Simulation summary

## zinc blende AlN co-doped with 25% Zn and 25% Zr on the cation sites, stress-free, one quasi-random Al24Zn12Zr12N48 cell
r²SCAN+rVV10 results
remark: not checked against measurements
lattice parameter a: 4.570 angstrom

## transition state of the gas-phase reaction HfCpCl3 + Si(OH)(CH3)(OSiH3)2 → Hf(OSi(CH3)(OSiH3)2)CpCl2 + HCl, singlet path; second reactant: a molecular model of a silanol beside a methyl; surface modeled: a low-k organosilicate
ωB97X-D3(BJ) results
H···Cl separation in the nascent bond: 1.39 angstrom
Mayer's bond order for the nascent hydrogen-chlorine bond: 0.72

## amorphous InGaZnO_x (In/Ga/Zn molar ratio 1/1/2), O atom (neighbours Ga at 1.82 Å (which has 4 O), Ga at 1.82 Å (4 O), In at 2.21 Å (6 O); 2.55 Å from the defect) at an O vacancy holding one H (charge +1; as H on metal; the missing O was bonded to 1 Ga and 2 Zn; nearest metals Zn at 1.7 Å, Zn at 1.8 Å, Ga at 2.6 Å, Zn at 3.1 Å and Ga at 3.2 Å)
LAK on r²SCAN geometries results
remark: such values missed their lab check; a learned potential made the glass; the sign means little, as η is near 1
oxygen-17 quadrupolar coupling C_Q: 4.93 MHz
asymmetry parameter η of the electric field gradient tensor: 0.95

## isolated neutral P–Kr atom pair, lowest electronic state found, spin-unrestricted
scalar-relativistic r²SCAN results
difference between the numbers of majority- and minority-spin electrons at 1.8 Å: 1
difference between the numbers of majority- and minority-spin electrons at 2 Å: 1
difference between the numbers of majority- and minority-spin electrons at 2.2 Å: 1
difference between the numbers of majority- and minority-spin electrons at 2.4 Å: 3
difference between the numbers of majority- and minority-spin electrons at 2.6 Å: 3
difference between the numbers of majority- and minority-spin electrons at 2.8 Å: 3

## adsorbed SiH3 on the (111) surface of copper, 0.9 nm² cell
r²SCAN+rVV10//rev-vdW-DF2 results
average formation energy per adsorbate at a coverage of 1.1 nm⁻², relative to gas-phase SiH4 and H2: -0.80 eV
average formation energy per adsorbate at a coverage of 2.2 nm⁻², relative to gas-phase SiH4 and H2: -0.80 eV
average formation energy per adsorbate at a coverage of 3.3 nm⁻², relative to gas-phase SiH4 and H2: -0.79 eV
average formation energy per adsorbate at a coverage of 4.4 nm⁻², relative to gas-phase SiH4 and H2: -0.80 eV
average formation energy per adsorbate at a coverage of 5.5 nm⁻², relative to gas-phase SiH4 and H2: -0.76 eV
average formation energy per adsorbate at a coverage of 6.7 nm⁻², relative to gas-phase SiH4 and H2: -0.62 eV

## Ge(100)-2×1 with the dangling bond of every dimer atom saturated by one H, etch step (*Ge)2(*GeH)GeH + MeOH(g) → (*Ge)2(*GeH)Ge(OCH3) + H2(g) (MeOH replacing H), 1.28 nm² cell
transition-state theory on rev-vdW-DF2//r²SCAN+rVV10 results
remark: r2SCAN+rVV10 missed its lab check on barriers
log10 of the rate of passage through the TS in s⁻¹ per free site from the gas-phase reactant at 1 Torr and 25 °C: -17.8
log10 of the rate of passage through the TS in s⁻¹ per free site from the gas-phase reactant at 1 Torr and 250 °C: -9.3
log10 of the rate of passage through the TS in s⁻¹ per free site from the gas-phase reactant at 1 Torr and 600 °C: -4.7
log10 of the forward rate constant (s⁻¹) at 25 °C, starting from the adsorbed reactant: -12.3
log10 of the forward rate constant (s⁻¹) at 250 °C, starting from the adsorbed reactant: -2.2
log10 of the forward rate constant (s⁻¹) at 600 °C, starting from the adsorbed reactant: 3.2

## interstitial hydrogen close to the interface of nitridated SiO2 on the polar faces of 4H-SiC, 1.5 Å into the amorphous SiO2 from interface 1, the Si face, (0001), of 4H-SiC against nitrided SiO2, bonded to 1 C at charge +2, bonded to 1 C at charge -1
HISS results
remark: one site in one model; includes a wider rearrangement of the stack; not converged with the cell's size; the same calculation in HSE06 missed its lab check
position of the +1/0 charge transition level relative to the valence-band maximum of 4H-SiC: 1.85 eV

## free-standing (011) slab of polar orthorhombic (Pca21) Hf0.5Zr0.5O2 with 8 cation layers, polar axis c, Hf and Zr in alternate planes, with 1 × (O replaced by 2 Cl) on each face per 37 Å² cell, faces named by its polarization as cut
PBEsol on r²SCAN+rVV10 geometries results
remark: not checked against measurements
energy of the parent bulk crystal relative to the bulk monoclinic (P21/c) phase: 55.2 meV per cation